Simulation summary

V_Si near the SiO2/Si0.75Ge0.25(001) interface (Si0.75Ge0.25 pseudomorphic to Si), d_int = 3.5 Å (in Si0.75Ge0.25, from interface #1); HISS (remark: one site in one model; a metastable level in HSE06; the defect moves or rebonds away from this site; a nearby site is lower; a lower state of another sort isn't counted; the same calculation in HSE06 missed its lab check); transition level above valence band of Si0.75Ge0.25 (+2/+1) 0.07 eV
Ge interstitial near the interface between HfO2/SiO2 and Si0.75Ge0.25(001) strained to Si, 1.4 Å into the amorphous SiO2 from interface 4, the lower (001) face of Si0.75Ge0.25 against SiO2, bonded to 3 O at charge +2, bonded to 1 H + 1 O + 2 Si at charge 0; TASK (remark: one site in one model; one charge is only metastable; the defect moves or rebonds away from this site; not converged with the cell's size; the same calculation in HSE06 missed its lab check); transition level above valence band of Si0.75Ge0.25 (+2/0) -1.35 eV